Simulation summary

DFT-r2SCAN run on AlGd2Ge2 (001) surface (C2/c), terminated by Al over Gd finished: workfunction = 3.86 eV
DFT-r2SCAN run on Al8Mn4Y (100) surface (I4/mmm), terminated by YAl4 over Al finished: workfunction = 4.20 eV
DFT-r2SCAN run on Nb3MnS6 (10-11) surface (P6322), terminated by Nb over S, S, Nb, S, S, Nb, S, S, Nb, S and Mn finished: workfunction = 4.58 eV
DFT-r2SCAN run on YbSn3 (Pm-3m), (110) surface, ending in YbSn over 2 Sn finished: workfunction = 3.37 eV
DFT-r2SCAN run on Y6P2Se3S (001) surface (C2/m), terminated by Y over Se, Y and P finished: workfunction = 3.21 eV
DFT-r2SCAN run on Sn4Pd2Sr3 (001) surface (C2/m), terminated by Sn over Sr finished: workfunction = 2.90 eV
DFT-r2SCAN run on Mg3Sc6O (10-11) surface (R-3m), terminated by O over ScMg2 finished: workfunction = 3.48 eV
DFT-r2SCAN run on Al3GaCo4 (001) surface (Pmmm), terminated by CoAl over CoAl and CoAl finished: workfunction = 4.99 eV
DFT-r2SCAN run on DyFe2Ge2 (I4/mmm), (103) surface, ending in Fe over Ge finished: workfunction = 4.08 eV
DFT-r2SCAN run on CrMnCuO4 (110) surface (Imma), terminated by Cu over 2 O finished: workfunction = 4.34 eV
DFT-r2SCAN run on V2P5O16 (011) surface (P2/c), terminated by O over O (out of PO), O, P (out of PO) and PO finished: workfunction = 7.33 eV
DFT-r2SCAN run on ZnFeIrO6 (P-31c), (10-12) surface, ending in O over 2 O, O and FeIr finished: workfunction = 6.60 eV